HISS run on a-ZrO₂/a-Al₂O₃ interface with a nearby oxygen vacancy, layer: amorphous Al₂O₃, distance from interface 2: 0.3 Å, bonded atoms: 1 Al + 2 Zr (remark: one site in one model; shallow levels aren't counted; the defect moves or rebonds away from this site; a lower structure may be missing) finished: stable charge with the Fermi level at the VBM of amorphous ZrO2 = 2 e, stable charge with the Fermi level at the CBM of amorphous ZrO2 = 0.00 e